DFT results

## methylated amorphous SiO2 (a model of SiOCH), with 2.8 Si-CH3 and 1.4 OH per nm², reaction O-H* + B2H6 → O-BH2* + BH3* + H2 (with further changes of bonds), 1.45 nm² cell, gas at 10 Pa
transition-state theory on HSE06-D3(BJ)//r2SCAN+rVV10 results
remark: r2SCAN+rVV10 missed its lab check on sticking probabilities; one patch of a glass that a learned potential made; other bonds change too; the slab may have a lower form
Arrhenius activation energy of the surface reaction starting from the adsorbed state at 250 °C: 1.15 eV
log10 of the surface reaction rate constant relative to the adsorbed state, k in s⁻¹, T = 250 °C: 0.6
log10 k$_r$ (reverse reaction, k$_r$ in s⁻¹) at 250 °C: 4.0
log10 of the reactive sticking probability at 250 °C: -10.7